First-principles data

[GGA-PBE] monoclinic MnFeAlSb (space group P21): magnetic moment per atom = 0.8 μ_B/atom
[PBE+D2] rutile iron(II) fluoride (space group P42/mnm), +1% biaxial strain parallel to (001): magnetic moment per atom = 0.0 μ_B/atom [experiment: FeF2 (amorphous): saturation moment per atom 1.3 μB (film, approximate; saturated at high field, below 21 K, magnetization)]
[DFT-LDA] MnFeNi6 (space group Fm-3m), -2.25% biaxial strain in the (001) plane: magnetic moment per atom = 1.2 μ_B/atom
[GGA-PBEsol] tetragonal Fe3Co2Ni7 (space group P-4m2), +1.2% biaxial strain parallel to (001): magnetic moment per atom = 1.3 μ_B/atom
[GGA-PBEsol] Gd2GeSi (space group Amm2), -1.6% biaxial strain in the (001) plane: magnetic moment per atom = 3.6 μ_B/atom
[AM05] Pd3Ni5 (space group Pm), +2.4% biaxial strain in the (001) plane: magnetic moment per atom = 0.6 μ_B/atom
[r²SCAN] CdCr2Te4 (space group Fd-3m): magnetic moment per atom = 0.9 μ_B/atom
[GGA-PBE] rhombohedral VCr2AlO6 (space group R3), +2% biaxial strain parallel to (0001) (remark: not the ground state): magnetic moment per atom = 0.8 μ_B/atom